Computed values

compound  space group  case  theory  remark  result
ZrNb2VN4  Pmm2  Ti substituting for Nb (site 1 of 2), 1 in 8  r2SCAN+SOC  -  density of states N(E) averaged over approximately EF ± 0.4 eV 0.406 states/eV per atom
tetragonal MgLaIrGe2(100) surface  I-4m2  slab thickness = 10.4 Å  optB86b-vdW  -  calculated bandgap 0.00 eV
triclinic ordered In2.5Ga0.5N2As  P1  Ge incorporated on the As sublattice (next to 1 Ga and 3 In), 1 in every 4 substituted  SG4  doubtful: it includes the strain energy of another functional's geometry  substitution energy E_sub 0.71 eV
orthorhombic Mg5Rh6Cu(001) surface  Immm  slab thickness = 6.5 Å  DFT-r2SCAN  -  vacuum work function 4.43 eV
monoclinic ordered HgS0.6Se0.4  C2  -  PET-OMAD-S+D3(BJ) (machine-learned potential)  -  formation energy from the elements -0.19 eV per atom
hexagonal SrCuGe(11-20) surface  P6_3/mmc  slab thickness = 6.2 Å  DFT-HSE06  -  calculated bandgap 0.00 eV
rhombohedral ordered In0.2Ga0.8As0.4Sb0.6  R3m  Ge incorporated on the Sb sublattice (site 3 of 3), 1 in every 9 substituted  r2SCAN+SOC  -  density of states N(E) averaged over approximately EF ± 0.4 eV 0.138 states/eV per atom
CoCrP2  P21/m  -  PBEsol+DMFT  -  maximum dynamically screened moment of a d shell in the paramagnetic state 0.332 μB; largest instantaneous d-shell magnetic moment 1.901 μB; effective mass enhancement 1.331